Compound; Symmetry; System; Functional; Remark; S (900 K, doping 1e+18 cm⁻³) [μV K⁻¹]; S (900 K, doping 1e+19 cm⁻³) [μV K⁻¹]; S (900 K, doping 1e+20 cm⁻³) [μV K⁻¹]; S (900 K, doping 1e+21 cm⁻³) [μV K⁻¹]
MoP2O8; P21212; holes; r2SCAN + spin-orbit coupling; The holes are so heavy that they may hop rather than move in bands, which the calculation assumes; 835; 638; 439; 238
tetragonal GaCd2CuTe4; I-42m; p-type carriers; r2SCAN + spin-orbit coupling; The undoped crystal's own electrons and holes change the coefficient by 10 μV/K or more up to 10¹⁹ per cm³ at 900 K, and the second set's often at heavier doping and lower temperature too. Those values hang on the gap, and on giving electrons and holes the same relaxation time. r2SCAN usually makes a gap too narrow. HSE06 gives these bands a gap of 1.09 eV; 140; 417; 239; 95
monoclinic ordered GeSe1.5S0.5; Cm; p-type carriers; r2SCAN + spin-orbit coupling; -; 769; 577; 380; 184
orthorhombic Si2Se; Cmcm; conduction-band electrons; r2SCAN + spin-orbit coupling; The undoped crystal's own electrons and holes change the coefficient by 10 μV/K or more up to 10¹⁹ per cm³ at 300 K, up to 10¹⁹ at 600 K and up to 10²⁰ at 900 K, and the second set's often at heavier doping and lower temperature too. Those values hang on the gap, and on giving electrons and holes the same relaxation time. r2SCAN usually makes a gap too narrow. HSE06 gives these bands a gap of 0.50 eV; -24; -44; -129; -79